{"formula": "bare α-quartz SiO2(0001), closed by siloxane bridges", "case": "reaction SiH2(NEt2)2 → SiH2(NEt2)* + NEt2* (dissociative adsorption), 1.44 nm² cell", "xc": "RPBE//r²SCAN+rVV10", "remark": "r2SCAN+rVV10 missed its lab check on barriers; may be largely strain; the saddle may be that of another motion", "activation barrier (from the adsorbed state) [eV]": 4.43, "transition-state energy (relative to the separated reactants) [eV]": 4.79, "overall barrier (largest rise from any state to a later one) [eV]": 4.79}